First-principles data

* dissociation of adsorbed SiBr(CH3)3 into adsorbed Si(CH3)3 and Br on W(110): harmonic transition-state theory on optB88-vdW//rev-vdW-DF2 (remark: the same calculation in rev-vdW-DF2 missed its lab check on barriers) log10 k_fwd (s⁻¹) at 200 °C 8.4, log10 k_fwd (s⁻¹) at 300 °C 9.0, log10 k_fwd (s⁻¹) at 400 °C 9.5, log10 of the reverse rate constant in s⁻¹ at 300 °C, per site at unit coverages -2.3, log10 of the fraction of gas-phase collisions with the surface that lead to reaction at 300 °C -0.3
* clean Si(001)-2×1, strained by −1.5% in its plane, reaction Al (adatom) + Si (top layer) → Al (top layer) + Si (adatom) (an adatom's exchange into the top layer), 2.29 nm² cell: rev-vdW-DF2//r2SCAN+rVV10 (remark: not checked against measurements) net energy change on reaction, ΔE 0.50 eV, ΔE_rxn, product at the best site found 0.17 eV
* decomposition of SiH3CH3* to SiH2CH3* + H* over silicon-terminated tetragonal MoSi2(112) with preadsorbed fluorine (14.5 atoms/nm²), in-plane cell area 1.24 nm²: harmonic transition-state theory on r2SCAN+rVV10//rev-vdW-DF2 (remark: the same calculation in rev-vdW-DF2 missed its lab check on clean surfaces' barriers; the layer has a lower arrangement that the search missed; the surface itself rearranges; the layer rearranges into a higher form than its reference, and a lower one may exist; may include a further rebuilding of the surface) decadic logarithm of the reactive sticking coefficient at 300 °C in the absence of blocking by the layer -8.0
* the gas-phase addition WOF4 + BH3 → WH(BH2O)F4: ωB97X-D3(BJ) 298 K reaction entropy at 1 bar -115.8 J/(mol K), zero-point energy correction to the reaction enthalpy 9.9 kJ/mol
* gaseous W(OMe)4, name: tetramethoxotungsten: ωB97M-V//ωB97X-D3(BJ) (remark: not checked against measurements; spin-contaminated) vertical detachment energy of the anion 1.18 eV
* bare RuAl(110), Mo atom (bonded to 6 C, and to 2 Al of the surface) of intact adsorbed Mo(CO)6, coverage 1.00 per nm²: r2SCAN ΔSCF on r2SCAN+rVV10 geometries (remark: its lab check passed, but had no case like this; its calibration, in a metal, may not carry over; at best metastable, as a reacted form is lower; less sure for a transition metal in a compound) EB(Mo 3d5/2) (EF = 0, calibrated to one experimental line) 227.72 eV
* bare (001) surface of C54-TiSi2, C atom (bonded to 3 F and C) of intact adsorbed CF3COOH, adsorbed at an areal density of 0.64/nm²: RPBE ΔSCF on r2SCAN+rVV10 geometries (remark: not checked against measurements; the thin slab distorts; the surface is metastable, as it has a lower form) vacuum-referenced C 1s binding-energy shift (work function of the adsorbate-free surface added) vs. gas-phase CF3COOH (C bonded to 3 F and C) -2.88 eV
* InCl3 + SiH2Cl2 → In(SiHCl2)Cl2 + HCl (silylation, gas phase): ωB97X-D3(BJ) length of the first reactant's indium–chlorine bond undergoing reaction 2.28 Å, Mayer bond order of the reacting In-Cl bond in the first reactant 1.06, atomic charge of In in the first reactant from Hirshfeld population analysis 0.67 e, bond distance d(H–Si) (reactant 2, reacting bond) 1.47 Å, Mayer's bond order for the reacting hydrogen-silicon bond in the second-listed reactant 0.94
* (Al + Ta)-doped rutile TiO2 (8-f.u. cell, Ti sites substituted with 1 Al and 1 Ta), most stable configuration found, cell and ions fully relaxed, Cm symmetry, ideal rutile axes (a ≤ b): LDA (remark: not checked against measurements; undoped rutile TiO2 comes out much too soft; includes local shifts around the defects) average polar displacement of Ti along a 0.017 Å, mean Ti polar displacement along the b axis 0.017 Å, average polar shift of Ti in the c direction 0.033 Å
* oxygen vacancy (V_O) in amorphous indium gallium zinc oxide with In:Ga:Zn = 2:1:1, 171-atom cell, configuration 7, Fermi energy at the conduction band edge, ½O2 reference: DD-PBE0 (remark: a learned potential made the glass; not checked against measurements) lowest defect formation energy over all sites, charge state +2 2.37 eV, lowest defect formation energy over all sites, charge state 0 2.22 eV
* isolated Cu atom dissolved in a-SiOₓ of composition x = 1.75, in the 0 charge state, mean over the most stable site of each cell: r²SCAN (remark: this method missed its lab check; the glass is a bond-switching model) nearest-neighbour distance from Cu 2.12 Å
* reduced-density amorphous InGaZnO4 (ρ = 4.75 g cm⁻³), O atom (bonded to 2 Ga and 1 Zn at 1.82 to 1.94 Å) (the lower in coupling of 2 such), non-defective cell, melt-quench realization 6: LAK on r2SCAN geometries (remark: such values missed their lab check; a learned potential made the glass) ¹⁷O quadrupolar coupling constant C_Q 4.83 MHz
* Pd (Fm-3m), H migration by the interstitial mechanism, at the highest saddle for diffusion in three dimensions, H next to 3 Pd: r²SCAN (remark: run without spin, though r2SCAN would give the crystal moments) QTAIM atomic charge q(H) -0.03 e, Bader atomic volume of hydrogen 2.5 Å3
* Si3Ge (P-4m2) doped with bismuth to 7.5×10²⁰ cm⁻³ (2.08% of the silicon sites), ordered alloy, periodic array of neutral dopants, site beside 2 Si and 2 Ge, at the undoped r2SCAN lattice, site symmetry mm2, no spin-orbit coupling: HSE06 on r2SCAN geometries (remark: not checked against measurements) computed undoped band-gap energy Eg0 0.908 eV
* CH4 adsorbate on a bare hexagonal La2O3(0001) slab, coverage 0.83 × 10¹⁴ cm⁻², molecular state: r2SCAN+rVV10 Ead (negative values indicate attraction to the surface) -0.21 eV
* unmodified β-Ga2O3(010) surface, reaction GaCl3* + CO(g) → GaCl3(CO)* at a top Ga atom (originally bonded to 3 O), surface area of 1.37 nm² per cell: HSE06-D3(BJ)//r2SCAN+rVV10 (remark: not checked against measurements; a state may be metastable; the surface is metastable, as it has a lower form) ΔE_rxn for the ligand-uptake step 0.81 eV